Relaxed structures from a DFT study of Co substituting for Ni at the Σ7 (321)[-111] symmetric tilt grain boundary in CsCl-type NiAl

They can include metastable forms and reference structures, such as a clean host or a free molecule. Learned potentials proposed many of the starting structures, and made any amorphous part.

A periodic cell (Al102CoNi101), relaxed in r2SCAN with the first 30 atoms held:
204
Lattice="8.267 -6.1864 0 6.6136 6.1864 0 0 0 26.4882" pbc="T T T"
Ni 4.889 -1.065 0.619
Ni 9.85 -1.065 0.619
Al 2.415 -1.02 0.623
Al 7.375 -1.02 0.623
Al 12.336 -1.02 0.623
Ni 6.543 5.121 0.619
Al 7.396 -4.945 1.087
Al 4.09 1.241 1.087
Al 9.05 1.241 1.087
Ni 1.607 1.285 1.193
Ni 6.567 1.285 1.193
Ni 11.527 1.285 1.193
Al 2.444 1.019 24.663
Al 7.404 1.019 24.663
Al 12.364 1.019 24.663
Ni 3.351 -1.249 24.97
Al 5.839 -1.201 24.968
Ni 8.311 -1.249 24.97
Al 10.8 -1.201 24.968
Ni 13.272 -1.249 24.97
Al 7.493 4.985 24.968
Ni 8.145 -5.233 25.117
Ni 4.839 0.953 25.117
Ni 9.799 0.953 25.117
Ni 6.596 -3.211 26.038
Al 9.125 -3.242 26.006
Al 5.818 2.944 26.006
Al 10.779 2.944 26.006
Ni 3.29 2.975 26.038
Ni 8.25 2.975 26.038
Ni 6.433 -2.783 2.068
Ni 11.393 -2.782 2.072
Al 3.997 -2.746 2.139
Al 8.957 -2.745 2.136
Al 5.652 3.441 2.14
Ni 8.087 3.404 2.074
Al 0.769 -0.505 2.798
Ni 3.265 -0.474 2.779
Al 5.729 -0.504 2.798
Ni 8.226 -0.471 2.775
Al 10.689 -0.502 2.798
Ni 13.184 -0.47 2.775
Ni 8.146 -4.516 3.525
Ni 4.838 1.671 3.528
Ni 9.8 1.673 3.532
Al 2.372 1.67 3.556
Al 7.332 1.67 3.561
Al 12.291 1.671 3.556
Al 7.346 -2.29 4.316
Al 12.307 -2.289 4.32
Al 9.001 3.896 4.325
Ni 4.885 -2.299 4.36
Ni 9.841 -2.296 4.358
Ni 6.534 3.889 4.367
Ni 1.576 -0.087 5.073
Al 4.053 -0.085 5.095
Ni 6.537 -0.089 5.074
Al 9.013 -0.08 5.093
Ni 11.496 -0.08 5.075
Al 13.972 -0.082 5.089
Ni 6.526 -4.058 5.857
Al 9.002 -4.073 5.853
Ni 3.217 2.126 5.86
Al 5.694 2.107 5.856
Ni 8.182 2.127 5.869
Al 10.658 2.117 5.867
Ni 3.242 -1.863 6.619
Al 5.717 -1.85 6.644
Ni 8.207 -1.871 6.603
Al 10.681 -1.847 6.627
Ni 4.906 4.32 6.611
Al 7.376 4.34 6.645
Al 7.329 0.346 7.349
Al 2.365 0.352 7.347
Ni 8.143 -5.832 7.387
Ni 4.824 0.344 7.41
Ni 9.801 0.346 7.403
Al 12.294 0.358 7.354
Al 7.353 -3.625 8.149
Ni 4.877 -3.582 8.202
Ni 9.838 -3.582 8.173
Al 4.055 2.566 8.15
Ni 6.529 2.586 8.164
Al 9.015 2.563 8.156
Ni 6.614 -1.43 8.931
Ni 11.562 -1.432 8.896
Al 4.095 -1.389 8.983
Al 9.053 -1.398 8.963
Al 5.754 4.793 8.957
Ni 8.262 4.766 8.955
Al 8.971 -5.426 9.612
Al 5.662 0.739 9.634
Al 10.623 0.73 9.64
Ni 3.13 0.788 9.584
Ni 8.085 0.761 9.601
Ni 13.047 0.763 9.619
Ni 8.224 -3.149 10.413
Ni 9.895 3.047 10.429
Ni 4.944 3.063 10.424
Al 7.419 3.053 10.437
Al 5.753 -3.064 10.495
Al 10.7 -3.069 10.489
Al 7.484 -1.016 11.441
Al 12.387 -1.01 11.389
Ni 6.685 5.189 11.415
Al 2.513 -0.996 11.466
Al 7.409 -4.994 11.74
Co 1.598 1.236 11.709
Al 4.06 1.215 11.717
Al 9.04 1.213 11.728
Ni 6.551 1.253 11.738
Ni 11.533 1.257 11.738
Ni 5.082 -0.952 11.847
Ni 10.022 -0.939 11.927
Al 5.768 3.312 12.737
Ni 6.629 -2.976 12.81
Al 9.076 -2.965 12.752
Ni 11.604 -2.96 12.8
Al 4.091 -2.936 12.768
Ni 8.255 3.233 12.773
Al 2.523 1.032 13.842
Ni 8.318 -5.071 13.889
Al 7.498 1.033 13.866
Al 12.455 1.025 13.882
Ni 5.022 1.093 13.856
Ni 9.986 1.065 13.871
Al 5.808 -1.224 14.322
Al 10.779 -1.238 14.347
Al 7.451 4.983 14.285
Ni 3.321 -1.285 14.43
Ni 8.298 -1.286 14.41
Ni 13.25 -1.286 14.485
Ni 6.773 -3.387 15.331
Ni 3.464 2.779 15.327
Ni 8.434 2.8 15.297
Al 9.213 -3.419 15.393
Al 5.909 2.762 15.367
Al 10.87 2.751 15.384
Ni 1.685 0.487 16.009
Al 4.177 0.507 16.027
Ni 6.643 0.488 16.014
Al 9.136 0.513 16.039
Ni 11.599 0.478 16.036
Al 14.096 0.514 16.048
Al 2.574 -1.66 16.794
Ni 5.07 -1.664 16.768
Al 7.537 -1.653 16.799
Ni 10.029 -1.662 16.785
Al 12.494 -1.667 16.817
Ni 6.724 4.525 16.764
Al 5.866 -3.886 17.57
Ni 8.333 -3.875 17.614
Al 2.561 2.295 17.569
Ni 5.027 2.3 17.602
Al 7.522 2.302 17.554
Ni 9.986 2.306 17.607
Al 0.897 0.091 18.332
Ni 3.376 0.09 18.309
Al 5.856 0.09 18.332
Ni 8.331 0.098 18.314
Al 10.814 0.092 18.345
Ni 13.292 0.096 18.32
Al 4.212 -2.104 19.103
Ni 6.688 -2.115 19.106
Al 9.171 -2.101 19.11
Ni 11.648 -2.118 19.11
Al 5.866 4.083 19.101
Ni 8.342 4.07 19.097
Ni 6.662 1.877 19.847
Al 7.498 -4.327 19.885
Ni 9.967 -4.31 19.854
Al 4.191 1.856 19.879
Al 9.151 1.859 19.88
Ni 11.623 1.878 19.859
Al 2.582 -0.348 20.588
Ni 5.076 -0.338 20.644
Al 7.542 -0.345 20.592
Ni 10.035 -0.336 20.649
Al 12.503 -0.348 20.595
Ni 6.729 5.849 20.642
Al 5.864 -2.554 21.394
Ni 8.345 -2.592 21.439
Al 10.824 -2.556 21.395
Ni 5.039 3.592 21.433
Al 7.518 3.631 21.389
Ni 10 3.593 21.436
Ni 6.61 -4.756 22.159
Al 9.131 -4.789 22.213
Ni 3.303 1.429 22.155
Al 5.825 1.399 22.21
Ni 8.264 1.431 22.156
Al 10.784 1.399 22.215
Ni 1.835 -0.78 22.842
Ni 6.795 -0.777 22.844
Ni 11.756 -0.779 22.846
Al 4.257 -0.724 22.878
Al 9.217 -0.723 22.88
Al 5.911 5.46 22.877
Al 7.479 -3.127 23.73
Ni 4.994 -3.028 23.659
Ni 9.955 -3.029 23.659
Al 4.173 3.059 23.729
Al 9.132 3.06 23.729
Ni 6.649 3.158 23.656

A periodic cell (Al102CoNi101), relaxed in r2SCAN with the first 30 atoms held:
204
Lattice="8.267 -6.1864 0 6.6136 6.1864 0 0 0 26.4882" pbc="T T T"
Ni 4.889 -1.065 0.619
Ni 9.85 -1.065 0.619
Al 2.415 -1.02 0.623
Al 7.375 -1.02 0.623
Al 12.336 -1.02 0.623
Ni 6.543 5.121 0.619
Al 7.396 -4.945 1.087
Al 4.09 1.241 1.087
Al 9.05 1.241 1.087
Ni 1.607 1.285 1.193
Ni 6.567 1.285 1.193
Ni 11.527 1.285 1.193
Al 2.444 1.019 24.663
Al 7.404 1.019 24.663
Al 12.364 1.019 24.663
Ni 3.351 -1.249 24.97
Al 5.839 -1.201 24.968
Ni 8.311 -1.249 24.97
Al 10.8 -1.201 24.968
Ni 13.272 -1.249 24.97
Al 7.493 4.985 24.968
Ni 8.145 -5.233 25.117
Ni 4.839 0.953 25.117
Ni 9.799 0.953 25.117
Ni 6.596 -3.211 26.038
Al 9.125 -3.242 26.006
Al 5.818 2.944 26.006
Al 10.779 2.944 26.006
Ni 3.29 2.975 26.038
Ni 8.25 2.975 26.038
Ni 6.432 -2.783 2.072
Ni 11.392 -2.783 2.069
Al 3.997 -2.745 2.14
Al 8.956 -2.746 2.137
Al 5.65 3.441 2.137
Ni 8.086 3.404 2.072
Al 0.768 -0.503 2.798
Ni 3.263 -0.471 2.776
Al 5.728 -0.505 2.799
Ni 8.224 -0.473 2.778
Al 10.688 -0.503 2.796
Ni 13.184 -0.471 2.776
Ni 8.145 -4.514 3.53
Ni 4.838 1.671 3.527
Ni 9.797 1.671 3.529
Al 2.37 1.67 3.555
Al 7.33 1.67 3.558
Al 12.29 1.671 3.558
Al 7.345 -2.29 4.322
Al 12.304 -2.29 4.317
Al 8.998 3.896 4.322
Ni 4.879 -2.297 4.368
Ni 9.843 -2.298 4.357
Ni 6.531 3.891 4.361
Ni 1.573 -0.082 5.074
Al 4.05 -0.084 5.089
Ni 6.535 -0.087 5.076
Al 9.012 -0.084 5.094
Ni 11.495 -0.087 5.07
Al 13.971 -0.082 5.092
Ni 6.527 -4.059 5.862
Al 9.003 -4.071 5.863
Ni 3.217 2.126 5.856
Al 5.695 2.112 5.857
Ni 8.177 2.123 5.864
Al 10.653 2.109 5.859
Ni 3.25 -1.868 6.617
Ni 8.204 -1.865 6.611
Al 10.676 -1.851 6.636
Al 5.721 -1.848 6.648
Ni 4.898 4.315 6.606
Al 7.372 4.337 6.63
Al 12.288 0.351 7.345
Ni 8.143 -5.842 7.398
Ni 4.83 0.346 7.387
Al 7.326 0.35 7.353
Ni 9.792 0.34 7.406
Al 2.37 0.358 7.352
Al 7.355 -3.621 8.147
Al 4.045 2.562 8.146
Ni 4.871 -3.595 8.177
Ni 9.835 -3.583 8.196
Ni 6.532 2.602 8.182
Al 9.011 2.56 8.154
Ni 11.569 -1.425 8.913
Ni 8.262 4.757 8.898
Al 4.097 -1.392 8.976
Ni 6.604 -1.418 8.961
Al 9.048 -1.394 8.973
Al 5.742 4.789 8.962
Al 8.967 -5.462 9.632
Al 10.62 0.731 9.638
Ni 3.124 0.778 9.614
Al 5.652 0.755 9.608
Ni 8.078 0.786 9.601
Ni 13.044 0.771 9.596
Ni 8.232 -3.17 10.409
Ni 4.918 3.032 10.411
Ni 9.889 3.048 10.426
Al 5.755 -3.114 10.453
Al 10.704 -3.052 10.497
Al 7.392 3.13 10.491
Al 2.475 -1.01 11.389
Al 7.503 -1.027 11.438
Al 12.437 -1.02 11.43
Ni 5.061 -0.986 11.56
Al 7.384 -4.99 11.728
Ni 1.599 1.25 11.729
Al 4.081 1.197 11.741
Ni 6.56 1.22 11.708
Al 9.036 1.209 11.726
Ni 11.52 1.255 11.736
Ni 10.05 -0.944 11.925
Ni 6.716 5.225 11.936
Al 4.112 -2.896 12.748
Ni 6.611 -2.962 12.775
Ni 11.59 -2.974 12.816
Al 9.053 -2.947 12.763
Al 5.755 3.212 12.773
Ni 8.306 3.232 12.799
Ni 8.338 -5.118 13.87
Al 2.549 1.024 13.876
Al 12.456 1.032 13.868
Co 5.002 1.117 13.879
Al 7.473 1.054 13.867
Ni 9.975 1.091 13.867
Al 5.802 -1.185 14.267
Al 10.778 -1.227 14.344
Al 7.476 4.948 14.348
Ni 8.291 -1.278 14.416
Ni 13.262 -1.273 14.429
Ni 3.341 -1.276 14.478
Ni 6.782 -3.378 15.296
Ni 3.463 2.797 15.335
Ni 8.442 2.793 15.325
Al 9.217 -3.434 15.384
Al 5.901 2.75 15.382
Al 10.877 2.767 15.372
Ni 1.68 0.482 16.034
Al 4.187 0.516 16.036
Ni 6.651 0.478 16.022
Al 9.142 0.507 16.035
Ni 11.606 0.493 16.02
Al 14.099 0.516 16.041
Al 2.58 -1.661 16.814
Ni 5.078 -1.661 16.77
Al 7.543 -1.662 16.793
Ni 10.043 -1.672 16.768
Al 12.503 -1.653 16.801
Ni 6.724 4.517 16.774
Al 5.873 -3.884 17.557
Ni 8.335 -3.881 17.609
Al 2.562 2.299 17.573
Ni 5.03 2.311 17.618
Al 7.524 2.297 17.565
Ni 9.992 2.303 17.603
Al 0.896 0.09 18.342
Ni 3.378 0.099 18.313
Al 5.859 0.092 18.336
Ni 8.331 0.092 18.307
Al 10.817 0.09 18.335
Ni 13.295 0.099 18.316
Al 4.215 -2.102 19.102
Ni 6.691 -2.116 19.098
Al 9.175 -2.102 19.104
Ni 11.653 -2.115 19.107
Al 5.869 4.087 19.108
Ni 8.343 4.068 19.105
Ni 11.623 1.879 19.849
Al 7.499 -4.326 19.882
Ni 9.97 -4.308 19.86
Al 4.192 1.858 19.886
Ni 6.662 1.879 19.856
Al 9.153 1.856 19.878
Al 2.584 -0.348 20.591
Ni 5.077 -0.337 20.644
Al 7.544 -0.348 20.589
Ni 10.038 -0.337 20.647
Al 12.503 -0.344 20.593
Ni 6.731 5.852 20.648
Al 5.866 -2.555 21.39
Ni 8.348 -2.593 21.437
Al 10.826 -2.554 21.395
Ni 5.041 3.594 21.436
Al 7.519 3.632 21.393
Ni 10.001 3.592 21.433
Ni 6.612 -4.755 22.157
Al 9.132 -4.788 22.215
Ni 3.304 1.429 22.159
Al 5.825 1.398 22.213
Ni 8.265 1.43 22.154
Al 10.786 1.399 22.211
Ni 1.836 -0.779 22.845
Ni 6.796 -0.779 22.843
Ni 11.757 -0.778 22.845
Al 4.258 -0.726 22.877
Al 9.218 -0.723 22.879
Al 5.911 5.463 22.88
Al 7.48 -3.126 23.73
Ni 4.996 -3.028 23.657
Ni 9.955 -3.028 23.659
Al 4.173 3.06 23.73
Al 9.134 3.059 23.729
Ni 6.649 3.158 23.657

A periodic cell (Al102CoNi101, net moment 1.4 μB), relaxed in r2SCAN with the first 30 atoms held:
204
Lattice="8.267 -6.1864 0 6.6136 6.1864 0 0 0 26.4882" pbc="T T T"
Ni 4.889 -1.065 0.619
Ni 9.85 -1.065 0.619
Al 2.415 -1.02 0.623
Al 7.375 -1.02 0.623
Al 12.336 -1.02 0.623
Ni 6.543 5.121 0.619
Al 7.396 -4.945 1.087
Al 4.09 1.241 1.087
Al 9.05 1.241 1.087
Ni 1.607 1.285 1.193
Ni 6.567 1.285 1.193
Ni 11.527 1.285 1.193
Al 2.444 1.019 24.663
Al 7.404 1.019 24.663
Al 12.364 1.019 24.663
Ni 3.351 -1.249 24.97
Al 5.839 -1.201 24.968
Ni 8.311 -1.249 24.97
Al 10.8 -1.201 24.968
Ni 13.272 -1.249 24.97
Al 7.493 4.985 24.968
Ni 8.145 -5.233 25.117
Ni 4.839 0.953 25.117
Ni 9.799 0.953 25.117
Ni 6.596 -3.211 26.038
Al 9.125 -3.242 26.006
Al 5.818 2.944 26.006
Al 10.779 2.944 26.006
Ni 3.29 2.975 26.038
Ni 8.25 2.975 26.038
Ni 6.431 -2.782 2.071
Ni 11.393 -2.782 2.073
Al 3.995 -2.746 2.136
Al 8.957 -2.745 2.14
Al 5.649 3.44 2.138
Ni 8.086 3.402 2.066
Al 0.767 -0.505 2.796
Ni 3.262 -0.471 2.777
Al 5.728 -0.502 2.799
Ni 8.223 -0.47 2.775
Al 10.688 -0.505 2.798
Ni 13.184 -0.474 2.777
Ni 8.142 -4.516 3.526
Ni 4.839 1.673 3.531
Ni 9.799 1.67 3.527
Al 2.37 1.67 3.558
Al 7.329 1.671 3.556
Al 12.29 1.669 3.556
Al 7.343 -2.289 4.32
Al 12.305 -2.29 4.325
Al 8.996 3.894 4.316
Ni 4.877 -2.297 4.358
Ni 9.839 -2.297 4.367
Ni 6.535 3.888 4.358
Ni 1.574 -0.091 5.071
Al 4.052 -0.082 5.093
Ni 6.534 -0.079 5.077
Al 9.009 -0.084 5.087
Ni 11.492 -0.085 5.075
Al 13.969 -0.087 5.093
Al 8.999 -4.079 5.85
Ni 6.525 -4.064 5.859
Ni 3.219 2.125 5.864
Al 5.696 2.119 5.869
Ni 8.178 2.125 5.858
Al 10.656 2.112 5.856
Ni 3.243 -1.876 6.604
Ni 8.211 -1.868 6.613
Al 5.717 -1.85 6.625
Al 10.68 -1.849 6.646
Ni 4.884 4.328 6.623
Al 7.364 4.329 6.639
Al 2.37 0.344 7.342
Ni 8.144 -5.845 7.399
Ni 4.84 0.346 7.4
Ni 9.794 0.349 7.38
Al 7.334 0.359 7.358
Al 12.287 0.354 7.355
Al 7.357 -3.625 8.145
Al 4.052 2.563 8.149
Ni 4.875 -3.582 8.182
Ni 9.828 -3.615 8.156
Ni 6.536 2.595 8.213
Al 9.005 2.556 8.154
Ni 6.603 -1.432 8.887
Ni 8.259 4.758 8.911
Al 4.087 -1.396 8.956
Al 9.061 -1.404 8.961
Ni 11.559 -1.417 8.968
Al 5.738 4.797 8.97
Al 8.965 -5.457 9.636
Al 5.664 0.721 9.638
Ni 8.101 0.74 9.636
Ni 3.121 0.764 9.594
Al 10.618 0.763 9.607
Ni 13.05 0.806 9.6
Ni 8.234 -3.137 10.423
Al 10.716 -3.138 10.432
Ni 4.928 3.026 10.414
Ni 9.878 3.052 10.419
Al 5.733 -3.05 10.487
Al 7.395 3.139 10.498
Al 2.503 -1.01 11.429
Al 7.414 -1.01 11.398
Co 9.959 -0.989 11.412
Al 12.436 -1.015 11.431
Al 7.378 -4.972 11.727
Al 4.073 1.206 11.728
Al 9.033 1.224 11.742
Ni 11.508 1.24 11.724
Ni 1.593 1.254 11.738
Ni 6.554 1.264 11.736
Ni 5.052 -0.945 11.929
Ni 6.721 5.247 11.909
Al 9.062 -2.891 12.741
Ni 6.622 -2.963 12.802
Ni 11.553 -2.951 12.761
Al 4.091 -2.948 12.768
Al 5.731 3.249 12.768
Ni 8.267 3.225 12.809
Ni 8.327 -5.096 13.866
Al 2.536 1.033 13.868
Al 7.49 1.032 13.877
Al 12.453 1.042 13.867
Ni 5.021 1.069 13.872
Ni 9.976 1.086 13.878
Al 5.822 -1.235 14.349
Al 10.77 -1.219 14.291
Al 7.468 4.961 14.344
Ni 3.342 -1.276 14.434
Ni 13.25 -1.27 14.424
Ni 8.307 -1.268 14.458
Ni 6.783 -3.396 15.327
Ni 3.481 2.801 15.299
Ni 8.435 2.797 15.331
Al 9.221 -3.421 15.371
Al 5.914 2.757 15.385
Al 10.873 2.761 15.392
Ni 1.685 0.49 16.02
Al 4.181 0.517 16.044
Ni 6.647 0.484 16.032
Al 9.14 0.516 16.049
Ni 11.603 0.48 16.013
Al 14.101 0.512 16.038
Al 2.579 -1.654 16.804
Ni 5.073 -1.66 16.782
Al 7.54 -1.661 16.809
Ni 10.035 -1.659 16.766
Al 12.498 -1.659 16.795
Ni 6.724 4.526 16.776
Al 5.872 -3.889 17.567
Ni 8.339 -3.88 17.602
Al 2.566 2.305 17.557
Ni 5.03 2.31 17.608
Al 7.524 2.303 17.571
Ni 9.989 2.31 17.612
Al 0.899 0.093 18.337
Ni 3.375 0.099 18.317
Al 5.858 0.094 18.343
Ni 8.334 0.096 18.321
Al 10.82 0.092 18.335
Ni 13.298 0.091 18.314
Al 4.214 -2.1 19.109
Ni 6.69 -2.115 19.107
Al 9.176 -2.102 19.103
Ni 11.651 -2.115 19.1
Al 5.868 4.084 19.108
Ni 8.345 4.073 19.108
Ni 9.972 -4.307 19.849
Al 7.501 -4.328 19.879
Al 4.193 1.861 19.882
Ni 6.665 1.879 19.86
Al 9.153 1.86 19.885
Ni 11.624 1.878 19.853
Al 2.584 -0.344 20.593
Ni 5.077 -0.335 20.649
Al 7.544 -0.347 20.595
Ni 10.037 -0.337 20.644
Al 12.504 -0.347 20.591
Ni 6.731 5.85 20.647
Al 5.865 -2.555 21.393
Ni 8.347 -2.593 21.434
Al 10.826 -2.554 21.391
Ni 5.041 3.594 21.438
Al 7.519 3.633 21.395
Ni 10 3.595 21.439
Ni 6.611 -4.756 22.155
Al 9.132 -4.787 22.211
Ni 3.305 1.432 22.157
Al 5.825 1.399 22.216
Ni 8.265 1.431 22.159
Al 10.786 1.398 22.213
Ni 1.836 -0.776 22.845
Ni 6.796 -0.779 22.845
Ni 11.756 -0.779 22.843
Al 4.257 -0.723 22.88
Al 9.218 -0.725 22.878
Al 5.911 5.464 22.879
Al 7.48 -3.127 23.729
Ni 4.996 -3.028 23.658
Ni 9.955 -3.028 23.657
Al 4.173 3.06 23.73
Al 9.133 3.06 23.731
Ni 6.648 3.159 23.659

A periodic cell (Al102CoNi101, net moment 1 μB), relaxed in r2SCAN with the first 30 atoms held:
204
Lattice="8.267 -6.1864 0 6.6136 6.1864 0 0 0 26.4882" pbc="T T T"
Ni 4.889 -1.065 0.619
Ni 9.85 -1.065 0.619
Al 2.415 -1.02 0.623
Al 7.375 -1.02 0.623
Al 12.336 -1.02 0.623
Ni 6.543 5.121 0.619
Al 7.396 -4.945 1.087
Al 4.09 1.241 1.087
Al 9.05 1.241 1.087
Ni 1.607 1.285 1.193
Ni 6.567 1.285 1.193
Ni 11.527 1.285 1.193
Al 2.444 1.019 24.663
Al 7.404 1.019 24.663
Al 12.364 1.019 24.663
Ni 3.351 -1.249 24.97
Al 5.839 -1.201 24.968
Ni 8.311 -1.249 24.97
Al 10.8 -1.201 24.968
Ni 13.272 -1.249 24.97
Al 7.493 4.985 24.968
Ni 8.145 -5.233 25.117
Ni 4.839 0.953 25.117
Ni 9.799 0.953 25.117
Ni 6.596 -3.211 26.038
Al 9.125 -3.242 26.006
Al 5.818 2.944 26.006
Al 10.779 2.944 26.006
Ni 3.29 2.975 26.038
Ni 8.25 2.975 26.038
Ni 6.432 -2.782 2.071
Ni 11.392 -2.782 2.071
Al 3.996 -2.744 2.138
Al 8.956 -2.744 2.139
Al 5.649 3.442 2.138
Ni 8.085 3.405 2.071
Al 0.767 -0.502 2.797
Ni 3.263 -0.469 2.776
Al 5.728 -0.502 2.797
Ni 8.224 -0.47 2.776
Al 10.688 -0.502 2.798
Ni 13.184 -0.47 2.776
Ni 8.145 -4.513 3.529
Ni 4.838 1.674 3.528
Ni 9.798 1.674 3.529
Al 2.37 1.673 3.557
Al 7.33 1.673 3.557
Al 12.29 1.673 3.558
Al 7.343 -2.287 4.32
Al 12.304 -2.287 4.32
Al 8.997 3.9 4.319
Ni 4.877 -2.293 4.363
Ni 9.838 -2.294 4.364
Ni 6.531 3.893 4.362
Ni 1.573 -0.08 5.073
Al 4.05 -0.079 5.092
Ni 6.533 -0.081 5.074
Al 9.011 -0.08 5.093
Ni 11.494 -0.081 5.075
Al 13.971 -0.079 5.093
Ni 6.525 -4.057 5.862
Al 9.002 -4.071 5.862
Ni 3.218 2.13 5.861
Al 5.695 2.117 5.861
Ni 8.178 2.129 5.859
Al 10.655 2.116 5.861
Ni 3.246 -1.864 6.608
Ni 8.206 -1.865 6.611
Al 5.718 -1.846 6.636
Al 10.678 -1.846 6.638
Ni 4.899 4.323 6.61
Al 7.371 4.341 6.635
Al 2.368 0.36 7.347
Al 7.328 0.359 7.347
Al 12.289 0.359 7.35
Ni 8.142 -5.839 7.402
Ni 4.835 0.349 7.399
Ni 9.795 0.348 7.401
Al 7.355 -3.621 8.149
Al 4.049 2.568 8.147
Al 9.009 2.567 8.146
Ni 4.876 -3.581 8.192
Ni 9.836 -3.58 8.193
Ni 6.53 2.606 8.189
Ni 6.611 -1.42 8.913
Ni 11.571 -1.419 8.919
Ni 8.265 4.767 8.909
Al 4.089 -1.386 8.968
Al 9.049 -1.386 8.97
Al 5.743 4.799 8.97
Al 8.966 -5.452 9.635
Al 5.658 0.736 9.632
Al 10.618 0.737 9.632
Ni 3.122 0.792 9.596
Ni 8.079 0.793 9.597
Ni 13.041 0.788 9.602
Ni 8.226 -3.149 10.412
Ni 4.92 3.035 10.409
Ni 9.879 3.036 10.408
Al 5.742 -3.047 10.486
Al 10.704 -3.045 10.489
Al 7.396 3.141 10.487
Al 2.514 -1.008 11.416
Al 7.471 -1.01 11.419
Al 12.438 -1.012 11.436
Al 7.384 -4.976 11.726
Al 4.077 1.214 11.723
Al 9.037 1.209 11.722
Ni 1.608 1.267 11.722
Ni 6.565 1.262 11.724
Ni 11.523 1.261 11.723
Ni 5.078 -0.941 11.89
Ni 10.033 -0.945 11.888
Ni 6.736 5.248 11.89
Ni 6.621 -2.968 12.799
Ni 11.587 -2.963 12.806
Al 4.097 -2.936 12.758
Al 9.053 -2.939 12.764
Ni 8.286 3.22 12.794
Al 5.756 3.25 12.763
Ni 8.328 -5.117 13.865
Al 2.533 1.023 13.861
Al 7.496 1.025 13.864
Al 12.458 1.01 13.866
Ni 5.02 1.067 13.865
Ni 9.98 1.074 13.865
Al 5.82 -1.237 14.338
Al 10.78 -1.238 14.347
Al 7.465 4.946 14.339
Ni 3.337 -1.286 14.435
Ni 8.304 -1.281 14.439
Co 13.256 -1.301 14.428
Ni 6.783 -3.404 15.32
Ni 3.466 2.768 15.329
Ni 8.441 2.78 15.319
Al 9.216 -3.436 15.384
Al 5.907 2.758 15.378
Al 10.877 2.751 15.379
Ni 1.703 0.493 16.022
Al 4.188 0.5 16.042
Ni 6.65 0.482 16.019
Al 9.143 0.504 16.042
Ni 11.606 0.481 16.026
Al 14.102 0.498 16.034
Al 2.582 -1.666 16.799
Ni 5.075 -1.67 16.775
Al 7.539 -1.666 16.802
Ni 10.03 -1.67 16.782
Al 12.504 -1.667 16.79
Ni 6.73 4.524 16.767
Al 5.873 -3.893 17.566
Ni 8.335 -3.889 17.607
Al 2.564 2.294 17.573
Ni 5.029 2.293 17.611
Al 7.525 2.295 17.563
Ni 9.995 2.295 17.602
Al 0.899 0.087 18.336
Ni 3.378 0.088 18.318
Al 5.86 0.084 18.337
Ni 8.336 0.089 18.317
Al 10.819 0.086 18.339
Ni 13.295 0.089 18.319
Al 4.212 -2.11 19.105
Ni 6.689 -2.122 19.104
Al 9.173 -2.108 19.108
Ni 11.653 -2.12 19.098
Al 5.868 4.078 19.102
Ni 8.338 4.068 19.093
Al 7.499 -4.332 19.882
Ni 9.97 -4.314 19.856
Al 4.192 1.854 19.883
Ni 6.663 1.872 19.854
Al 9.152 1.857 19.879
Ni 11.624 1.873 19.855
Al 2.581 -0.353 20.591
Al 7.543 -0.351 20.593
Al 12.503 -0.352 20.593
Ni 5.076 -0.342 20.645
Ni 10.036 -0.338 20.646
Ni 6.728 5.847 20.646
Al 5.865 -2.559 21.393
Ni 8.347 -2.597 21.437
Al 10.826 -2.558 21.391
Ni 5.04 3.59 21.434
Al 7.519 3.629 21.389
Ni 10.001 3.591 21.437
Ni 6.612 -4.76 22.157
Al 9.132 -4.791 22.215
Ni 3.304 1.427 22.157
Al 5.825 1.396 22.213
Ni 8.265 1.429 22.156
Al 10.785 1.396 22.214
Ni 1.836 -0.782 22.844
Ni 6.796 -0.781 22.844
Ni 11.756 -0.781 22.844
Al 4.257 -0.727 22.878
Al 9.217 -0.727 22.878
Al 5.911 5.459 22.878
Al 7.48 -3.128 23.73
Ni 4.996 -3.03 23.659
Ni 9.956 -3.029 23.658
Al 4.173 3.059 23.729
Al 9.133 3.059 23.729
Ni 6.649 3.158 23.657
